Computed values

At the r²SCAN level, Zr$_\text{Sc}$ (site 2 of 2) in Al$_{2}$Sc$_{2}$YN$_{5}$ in R3m (sublattice concentration 1/8) (remark: doubtful) shows a substitution energy E$_{sub}$ of -0.09 eV.

At the RPBE level, Pb$_\text{Ga}$ in IGZO (InGaZnO$_{4}$) in R3m (sublattice concentration 1/4) (remark: doubtful: it includes the strain energy of another functional's geometry) shows a substitution energy E$_{sub}$ of 3.80 eV.

According to PET-OMat-S (machine-learned potential), I$_\text{Se}$ (site 2 of 4) in 4Ha-niobium diselenide (sublattice concentration 1/24) (remark: doubtful: it includes the strain energy of another functional's geometry) has a substitution energy E$_{sub}$ of 0.12 eV.

According to r²SCAN, W substituting for Ti in CrTiN2 in R-3m (1 in 7) has a substitution energy E$_{sub}$ of 4.25 eV.

At the rev-vdW-DF2 level, Cd$_\text{Pb}$ in Cu3Au-type PbPt$_{3}$ (sublattice concentration 1/8) shows a substitution energy E$_{sub}$ of -1.12 eV.

According to rev-vdW-DF2, Sb$_\text{Sn}$ in PtSnS$_{4}$ in P$\bar{3}$m1 ((0001)-oriented, in-plane biaxial strain of +2%, 1 of 4 sites doped) (remark: doubtful: it includes the strain energy of another functional's geometry) has a substitution energy E$_{sub}$ of 1.00 eV.

At the SevenNet-l3i5 (machine-learned potential) level, Ga$_\text{Si}$ (site 4 of 5) in TaSi$_{5}$C$_{6}$ in P3m1 (sublattice concentration 1/20) shows a substitution energy E$_{sub}$ of 1.63 eV.

At the MACE-MPA-0 (machine-learned potential) level, Sb$_\text{Si}$ in Ge$_{3}$Si$_{3}$N$_{8}$ in P$\bar{6}$ (sublattice concentration 1/6) shows a substitution energy E$_{sub}$ of 5.31 eV.